Task: estimate the RPBE + transition-state theory with r²SCAN vibrations result for the Y adatom on Al/Y-terminated D019 Al3Y(10-10) (ideal cut, lowest-energy termination) (remark: the same calculation in r2SCAN missed its lab check on pure metals' adatoms).
Answer: log10 of the defect diffusion coefficient along [001] in cm²/s at 300 °C -17.5, lg(δD) for surface mass transport parallel to [001], δD in cm³/s, T = 100 °C, stoichiometric crystal -52.5, lg(δD) for surface mass transport parallel to [001], δD in cm³/s, T = 300 °C, stoichiometric crystal -37.0 and lg(δD) for surface mass transport parallel to [001], δD in cm³/s, T = 400 °C, stoichiometric crystal -32.8

Task: estimate the r²SCAN-D4//ωB97X-D3(BJ) result for the gas-phase dissociative ionization e⁻ + RuCpH(CO)2 → RuCp(CO)2⁺ + H + 2 e⁻ (remark: not checked against measurements).
Answer: thermochemical reaction threshold ΔE(0 K) 10.18 eV

Task: estimate the r²SCAN-D4/SMD//B3LYP-D4 result for the aqueous cleavage of the Si-C bond of Si(NH2)3-CH2SiH3 (a cluster model of SiCN) by F⁻ (3 further explicit waters, etchant at 1 mol/L, associative path) (remark: this method missed its lab check; the change with temperature is unreliable).
Answer: log10(k<sub>Eyring</sub>/s⁻¹) per bond at 80 °C with 1 mol/L etchant -9.0

Q: What does r²SCAN+rVV10 with PBEsol's Born charges and ε∞ give for perovskite (SrTiO<sub>3</sub>)_4 containing 1 substitutional Ba at Sr positions ((001) film clamped to the lattice of LaNiO3, space group Cmm2, pseudocubic axes a ≤ b, single domain at 0 K and fixed strain) (remark: this method missed its lab check; for one orientation of the dopants; the cell is polar, so this may be a frozen ferroelectric's response; omits the quantum motion that keeps real SrTiO3 non-polar)?
A: The large-signal out-of-plane permittivity over ±1 MV/cm is 34.5, the induced polarization along the film normal at E = 1 MV/cm (stiffer bias polarity) is 2.96 μC cm⁻² and the out-of-plane energy storage density at 1 MV/cm (stiffer polarity) is 1.50 J/cm³.

Task: estimate the HSE06 on r²SCAN geometries result for an O atom (bonded to 2 Ga and 1 Zn; 3.62 Å from the defect) at interstitial H (charge -1; as a hydroxyl; nearest metals Zn at 2.3 Å, Ga at 2.5 Å, Ga at 2.5 Å, Zn at 2.6 Å and Zn at 2.8 Å) in amorphous In-Ga-Zn oxide (In:Ga:Zn = 2:1:2) (remark: such values missed their lab check; a learned potential made the glass; metals trap two of the electrons, and in HSE06 such forms are almost never as stable as charge +1).
Answer: NQCC C_Q for ¹⁷O 5.64 MHz

Task: estimate the r²SCAN+rVV10//rev-vdW-DF2 result for the reaction Ni(iPr-amd)2* → Ni(CH3CH(CH2)NC(CH3)NCH(CH3)CH3)(iPr-amd)* + H* on Al/Ni-terminated NiAl(110) precovered with 0.6 iPr-amd per nm² (1.64 nm² cell, iPr-amd: N,N'-diisopropylacetamidinate) (remark: the same calculation in rev-vdW-DF2 missed its lab check on clean surfaces' barriers; the clean surface was searched harder than the layer).
Answer: difference in gas-referenced transition-state energy between the covered and clean surfaces (covered − clean) 0.44 eV

Task: estimate the PBE0-D3(BJ)//ωB97X-D3(BJ) result for the formation of the SiBr<sub>3</sub>⁺/F⁻ ion pair in electron collisions with free SiFBr<sub>3</sub> molecules (remark: not checked against measurements).
Answer: thermochemical reaction threshold ΔE(0 K) 10.58 eV

Task: estimate the optB88-vdW//rev-vdW-DF2 result for the elementary step CH<sub>3</sub>CCHC(CH<sub>3</sub>)O* + * → CH<sub>3</sub>CCHCCH<sub>3</sub>* + O* on θ-CuAl<sub>2</sub>(001) with Al termination (remark: the same calculation in rev-vdW-DF2 missed its lab check).
Answer: barrier height from the adsorbed reactant to the transition state 0.19 eV